formula & symmetry & system & theory & remark & DOS within ~0.4 eV of E_F [states/eV per atom] \\
\hline
ordered Sn0.375Ge0.625 & #38 & neutral copper in an interstitial position, 32-atom cell & r²SCAN+rVV10 & - & 0.134 \\
Ga2AlN2P & #156 & cadmium dopant on an aluminum site (3-fold site), 1 in 6 & GGA-PBEsol & - & 0.063 \\
ordered TaPtS3Te0.5Se0.5 & - & 2D sheet & DFT-LDA & - & 0.428 \\
GaAl2 & #15 & - & r²SCAN & - & 0.391 \\
Au2PbP2 & #63 & neutral phosphorus vacancy, 30-atom cell & GGA-PBE & - & 0.321 \\
TaNb2V2N5 & #156 & chromium dopant on a vanadium site (site 2 of 2), 25% Cr & r²SCAN & doubtful: the average over energy may be far from the value at the Fermi level itself, and can even change the other way & 0.229 \\
IrO2 & P42/mnm & neutral Ir vacancy, 24-atom cell & r²SCAN & - & 0.519 \\
C15 SrPt2 & - & - & PW91 & - & 0.565 \\